First-principles data

V₃Ru (001) surface [Cmcm], 4.2-Å-thick slab | vdW-DF3-opt1 (remark: doubtful: it includes the strain energy of another functional's geometry) | surface energy σ 3.05 J m⁻²
Cs2AuCdO [P21/m], (010) surface, 4.9 Å film | HSE06 (remark: doubtful: it includes the strain energy of another functional's geometry) | surface energy σ 0.16 J m⁻²